DFT results

Ta8Ni3Pt (space group P422) by r2SCAN => incompressibility 236 GPa
CsRb₃Mg₄P₄ (space group I4mm, no. 107) by PET-OMat-S (machine-learned potential) => mean atomic volume 28.2 Å³/atom
tellurium (Te) (space group Pm3̄m, no. 221), (111)-oriented surface, 9.1 Å thick film by MS2 => workfunction 4.59 eV; vs observed: Te (phase not stated): work function = 4.95 eV (listed as electronic, not thermal, work function)
ordered MoSe₁.₂₅Te₀.₇₅ (space group Cm, no. 8), point defect S(Se) (site 1 of 5), 20% S substitution by B3LYP => computed maximum gap around the Fermi energy 1.600 eV, computed E_LUMO − E_HOMO 1.600 eV
AgCd₂GaS₄ (100) surface (space group I4̄2m, no. 121), 14.4 Å thick film by HSE06 => nearest-neighbor distance averaged over all atoms 2.358 Å, vertical distance between the film's topmost and bottommost nuclei 14.74 Å, minimum nearest-neighbour distance 2.212 Å
Mg₂CuAl (110) surface (space group P4mm, no. 99), 8.5 Å thick film by MACE-MPA-0 (machine-learned potential) => surface formation energy 0.76 J m⁻²
MgCd₆ZnS₈ (space group P4̄2m, no. 111), point defect V(S) (q = 0) (next to 3 Cd and 1 Mg), relative to the pure elements, supercell of 32 atoms by HSE06 (remark: doubtful: it includes the strain energy of another functional's geometry) => defect formation energy 3.05 eV
spinel nickel germanate, point defect Se(Ni), 1-in-8 replacement by CAM-B3LYP => computed maximum gap around the Fermi energy 5.312 eV, computed E_LUMO − E_HOMO 5.312 eV, net spin magnetization integrated over the cell 14 μ_B, largest on-site spin moment 1.753 μ_B
Zr₂PtNi₂ (space group P4/mbm, no. 127) by PBEsol => mean density of states in a window of roughly ±0.4 eV centred on EF 0.678 states/eV per atom
Cu2GeS3 (space group Imm2), Pb substituting for Cu, 1 in 10 by vdW-DF2 (remark: doubtful: it includes the strain energy of another functional's geometry) => substitutional energy 0.57 eV
CdMg₃S₃Se (space group Amm2, no. 38) by r2SCAN => mass density 3.103 g cm⁻³, nearest-neighbor distance averaged over all atoms 2.481 Å, length of lattice vector a 4.084 Å, lattice parameter b 8.196 Å, unit-cell parameter c 11.52 Å, avg. distance from Mg to its 4 NNs 2.482 Å
delafossite CuAlO2 (space group R-3m) by HSE06 => computed maximum gap around the Fermi energy 3.476 eV, computed E_LUMO − E_HOMO 3.476 eV
La₃Bi₂Se (101̄0) surface (space group P3̄m1, no. 164), 7.8 Å thick film by r2SCAN => mean density of states in a window of roughly ±0.2 eV centred on EF 0.687 states/eV per atom
LiCrS2 (space group C2/m), neutral Li vacancy, 32-atom cell by rMS-RPBEl (remark: doubtful) => net spin magnetization integrated over the cell 0.003 μ_B, largest on-site spin moment 2.790 μ_B
Sr3MnSnO7 (space group I4mm) by r2SCAN (remark: not the ground state) => net spin moment 0.25 Bohr magnetons per atom
Ni12P5 (space group P-1), neutral P interstitial, 34-atom cell by PBEsol => mean density of states in a window of roughly ±0.4 eV centred on EF 0.549 states/eV per atom
Pb₂SnS₃ (010) surface (space group Pmmn, no. 59), 6.2 Å thick film by r2SCAN => ionisation energy 4.02 eV
MgHg₂Se₃ (space group Imm2, no. 44) by SevenNet-l3i5 (machine-learned potential) => Hill shear modulus 13.50 GPa, modulus of elasticity (Hill average) 36.54 GPa, Voigt-Reuss-Hill Poisson ratio ν_VRH 0.354, isotropic aggregate VP 3.107 km s⁻¹, polycrystalline transverse sound velocity 1.478 km s⁻¹, ΘD (elastic) 159.9 K
Pd₆ZnIn₅ (space group C2/m, no. 12) by r2SCAN+SOC => mean density of states in a window of roughly ±0.4 eV centred on EF 0.323 states/eV per atom
La₈CoCu₂ (space group C2/m, no. 12), point defect Ni(Cu), 1-in-6 replacement by HSE06 => mean density of states in a window of roughly ±0.4 eV centred on EF 0.889 states/eV per atom
BaIn₃Bi₂ (110) surface (space group C2/m, no. 12), 15.9 Å thick film by HISS (remark: doubtful: it includes the strain energy of another functional's geometry) => surface formation energy 0.32 J m⁻²
InGeTe (space group R3̄m, no. 166), two-dimensional crystal, number of layers: 1 by TASK => electron affinity (EA) 4.60 eV
ordered HgS₀.₄Te₀.₆ (100) surface (space group I4̄m2, no. 119), 4.4 Å thick film by LDA (remark: doubtful: it includes the strain energy of another functional's geometry) => surface formation energy 0.23 J m⁻²
Pt₅Ni (101̄0) surface (space group P6̄2m, no. 189), 8.1 Å thick film by PBEsol => net spin moment 0.38 Bohr magnetons per atom
gamma-Nb₄N₃ (space group I4/mmm, no. 139), point defect Pb(Nb) (5-fold site), 1-in-20 replacement by r2SCAN => mean density of states in a window of roughly ±0.4 eV centred on EF 0.390 states/eV per atom
LaRuGe₃ (space group I4mm, no. 107) by optB88-vdW => mean density of states in a window of roughly ±0.2 eV centred on EF 0.377 states/eV per atom
CdZn2Te3 (space group Imm2), (010) surface, 19.7 Å film by HSE06 => nearest-neighbor distance averaged over all atoms 2.668 Å, vertical distance between the film's topmost and bottommost nuclei 18.32 Å, minimum nearest-neighbour distance 2.602 Å
Sc₂GeTe (space group R3m, no. 160), point defect Sb(Te), 1-in-7 replacement by r2SCAN => substitutional energy 1.11 eV
In₃AlAsSb₃ (space group C2, no. 5) by HSE06 => computed maximum gap around the Fermi energy 0.421 eV, computed E_LUMO − E_HOMO 0.421 eV
PdAg₈ (110) surface (space group I4/mmm, no. 139), 12.1 Å thick film by PBEsol => workfunction 4.45 eV
YZr₃Al₈ (space group P3m1, no. 156), point defect V(Al) (q = 0) (site 2 of 4), relative to the pure elements, supercell of 36 atoms by HSE06 (remark: doubtful: it includes the strain energy of another functional's geometry) => defect formation energy 2.63 eV
Ge3AsP2 (space group C2/m) by HSE06+D3(BJ) => computed bandgap 1.09 eV